First-principles data

DFT-r2SCAN run on BaPtAl4Si2 in P4/mmm finished: bulk modulus B = 94 GPa
r2SCAN+rVV10 run on SrInSnBr5 in P2_1/c finished: bulk modulus B = 25 GPa
DFT-PBEsol run on V2CP2 in P63/mmc finished: bulk modulus B = 199 GPa
DFT-r2SCAN run on Ni3Al2Si in P4/mmm finished: bulk modulus B = 188 GPa
r2SCAN+D4 run on SbTe2 in P3m1 finished: bulk modulus B = 28 GPa
DFT-r2SCAN run on ZrNiSn half-Heusler finished: bulk modulus B = 132 GPa
DFT-r2SCAN run on NiRu2Al3 in P-3m1 finished: bulk modulus B = 207 GPa
DFT-r2SCAN run on Hf4TaC5 in R-3m finished: bulk modulus B = 264 GPa
DFT-r2SCAN run on RhIrGe in Pnma finished: bulk modulus B = 236 GPa
r2SCAN+rVV10 run on LiBiSe2 in P-3m1 finished: bulk modulus B = 41 GPa
DFT-r2SCAN run on Re2O7 in R-3 finished: bulk modulus B = 13 GPa
DFT-r2SCAN run on antiperovskite La3SnC finished: bulk modulus B = 66 GPa